| compound | case | method | remark | energy of the transition state relative to the gas-phase reactant [eV] |
|---|---|---|---|---|
| CO2(ads) → CO(ads) + O(ads) on Mo(110) with a preadsorbed CO density of 10.7 nm⁻² | 1.12 nm² cell | optB88-vdW//rev-vdW-DF2 | the same calculation in rev-vdW-DF2 missed its lab check on clean surfaces' barriers; any barrier to entering the layer is left out; the saddle is mainly another motion than the bond's breaking | 0.38 |